Simulation summary

NiCoFe2 (space group R3m), (11-20) surface plane, 7.4 Å film by HISS -> calculated band gap 0.0 eV
LaPt2B (space group P3212), Sr substituting for La, 1 in 9 by DFT-r2SCAN -> a-axis lattice constant 5.572 angstrom, length of lattice vector c 7.920 angstrom, average distance from the dopant site to its 14 nearest neighbors 3.160 angstrom, ΔV_atom/V_atom -0.338 %
ScAuAg (space group P4/nmm), (100) surface, 5.3 Å film by DFT-r2SCAN -> surface energy σ 1.6 J m-2
Al2GaScN4 (space group Cmmm), neutral Sc vacancy (V_Sc), 32-atom cell by DFT-r2SCAN -> average outward relaxation of the first-neighbor shell around the defect 0.033 angstrom, greatest distance moved by any host atom 0.108 angstrom
SnPd2Ti2 (space group R-3m), (0001) surface plane, 4.7 Å film by DFT-r2SCAN -> avg. NN distance r_NN 2.632 angstrom, film thickness t from the outermost nuclear positions 2.713 angstrom, closest atom–atom distance 2.574 angstrom
PtPd2Ni4 (space group R3m) by MACE-MPA-0 (machine-learned potential) -> V/N 13 Å3/atom
TaWMo2Se8 (space group Cm), Bi substituting for Mo (site 1 of 2), 1 in 4 by HSE06+D3(BJ) (remark: doubtful: the cells may differ in a second way, such as a distortion that only some of them made, so their differences needn't come from the stated change) -> N(E) within ~0.4 eV of E_F 0.278 states/eV per atom
Sn2Ge3Te5 (space group Cm), (0 1 0) surface plane, 6.4 Å film by HISS -> calculated minimum direct energy gap 0.712 eV
AgMoZr6 (space group C2/m), W on the Mo site (W_Mo), 1 in 4 by DFT-r2SCAN -> ΔE_sub 0.4 eV
SrCrF5 (space group C2/c), Cl substituting for F (site 3 of 3), 1 in 20 by DFT-r2SCAN -> ΔE_sub 2.3 eV
ScNa2SbSe4 (space group P2/m), Sn on the Sb site (Sn_Sb), 1 in 4 by DFT-r2SCAN (remark: doubtful) -> net spin magnetization integrated over the cell 0.348 μ_B, largest on-site spin moment 0.069 μ_B
LaRuFeP2 (space group I-4m2) by DFT-r2SCAN -> N(E) within ~0.2 eV of E_F 0.627 states/eV per atom